We ran r2SCAN on r2SCAN+rVV10 geometries on a surface O atom (bonded to Si, and to Hf of the adsorbate; 0.3 Å below the adsorbate-free surface's top heavy atom) beside the adsorbed product of the step O-HfCl(OH)2* + H2O → O-Hf(OH)3* + HCl (earlier: HfCl4 binds at O-H and loses Cl as HCl, then H2O replaces the grafted group's Cl with OH, releasing HCl (twice)) on OH-terminated α-cristobalite SiO2(101) bearing 4.9 single Si–OH groups per square nanometer (at a coverage of 0.61/nm²) (remark: the product may have lower forms) and found that its ground-state q_Bader(O) is -1.45 e and its final-state Bader charge of O, including the core-hole charge is -0.82 e.
We ran r²SCAN on the F-Si pair (FO–SiHf) in baddeleyite-type HfO2 (charge state -1, at the O site coordinated by 4 Hf at 2.14–2.25 Å) and found that its Bader atomic charge at a single O site (distance to defect centre: 3.1 Å) is -1.30 e, its Bader atomic charge at a single O site (distance to defect centre: 3.2 Å) is -1.31 e, its Bader atomic charge at a single O site (distance to defect centre: 3.4 Å) is -1.36 e, its Bader atomic charge at a single O site (distance to defect centre: 3.5 Å) is -1.30 e, its Bader atomic charge at a single O site (distance to defect centre: 3.7 Å) is -1.35 e and its Bader atomic charge at a single Hf site (distance to defect centre: 3.8 Å) is 2.66 e.
When a surface O atom (bonded to 2 Al; accepting an H bond from N; 2.4 Å below the adsorbate-free surface's top heavy atom) beside reacted W(NtBu)2(NMe2)2 (turned into C12H31N4W (with H from the slab, on O)) on amorphous Al2O3 bearing 7.2 OH groups per square nanometer (at a coverage of 0.45/nm²) is calculated with r2SCAN on r2SCAN+rVV10 geometries (remark: one small patch, and a learned potential made the glass; the surface is metastable, as it has a lower form; other products may be lower), the ground-state q_Bader(O) is -1.62 e and the final-state Bader charge of O, including the core-hole charge is -0.92 e.